Computed values

YScO3 [Pnma], La substituting for Y, 1 in 8
functional: r2SCAN+rVV10
remark: doubtful: it includes the strain energy of another functional's geometry
substitution energy E_sub: 0.4 eV

WPd4 [No. 166], H_i (q = 0) defect, simulation box of 35 atoms
functional: r2SCAN
maximum atomic displacement in the host lattice: 0.050 Å